DFT results

Task: estimate the rev-vdW-DF2 result for ordered As<sub>2</sub>Te<sub>1.5</sub>S<sub>1.5</sub> (Cm) (+2.4% biaxial strain in the (001) plane, other dimensions held).
Answer: harmonic average of the effective mass of holes over crystal directions 0.816 m_e, elastic strain energy 6.639 meV atom⁻¹ and mean in-plane normal stress in the tension-positive convention 1.699 GPa

Q: What does PBEsol give for Zn<sub>7</sub>S<sub>3</sub>Se<sub>4</sub> (Imm2) (-1% biaxial strain in the (001) plane)?
A: The average electron effective mass is 0.12 m_e.

Q: What does GW (G0W0 from PBE) give for C<sub>5</sub>H<sub>4</sub>Br<sub>2</sub>OS<sub>2</sub> (C2/c)?
A: The calculated energy band gap is 4.40 eV.

Task: estimate the MS2 result for CsIF<sub>6</sub> (R-3m).
Answer: volume per atom 20.5 Å³/atom

Task: estimate the PBEsol result for CuBSSe (Cc) (at 12 GPa).
Answer: volume per atom 13.9 Å³/atom

Task: estimate the PBEsol+D3 result for N (P6<sub>3</sub>/mmc) (-2% biaxial strain in the (0001) plane).
Answer: average electron effective mass 1.70 m_e

Q: What does LDA+U give for SrBiFeTiO6 (R3) (remark: not the ground state)?
A: The largest on-site spin moment is 4.085 μB.

Task: estimate the r²SCAN+D3(BJ) result for CBr<sub>4</sub> phase II (at 2 GPa).
Answer: harmonic average of the effective mass of holes over crystal directions 4.476 m_e

Q: What does PET-OMat-S (machine-learned potential) give for In<sub>2</sub>ZnCuY (I4mm) (remark: without LO-TO splitting)?
A: The highest phonon wavenumber at q = 0 (without LO–TO splitting) is 260 1/cm.

Q: What does r²SCAN+D4 give for 36H-SiC (+4.5% uniaxial strain along [0001])?
A: The elastic strain energy is 34.64 meV atom⁻¹ and the applied uniaxial stress (σ > 0 for tension) is 23.21 GPa.

Q: What does HSE06+D3 give for SiI3At (Pmn21)?
A: The calculated smallest direct gap is 3.345 eV and the harmonic average of the effective mass of holes over crystal directions is 1.229 m_e.

Task: estimate the PET-MAD-S 1.6 (machine-learned potential) result for TiWO<sub>4</sub> (I4<sub>1</sub>md) (+1.6% biaxial strain in the (001) plane).
Answer: elastic strain energy 13.80 meV atom⁻¹ and mean in-plane normal stress in the tension-positive convention 5.708 GPa